First-principles data

Compound; System; Method; Ground-state Bader charge of Mo [e]; q_Bader(Mo) with the core hole (hole charge included) [e]; Peak-to-peak variation of the initial-state molybdenum 3d5/2 shift among like atoms [eV]
Mo(110)-(2×1) with 0.5 ML of O in threefold hollow sites; "surface Mo atom (bonded to O and 10 Mo, and to N of the adsorbate; 1.1 Å below the adsorbate-free surface's top heavy atom; one of 2 alike) beside intact adsorbed N2H4, coverage = 0.89/nm2"; r2SCAN on r2SCAN+rVV10 geometries; 0.45; 0.01; 0.09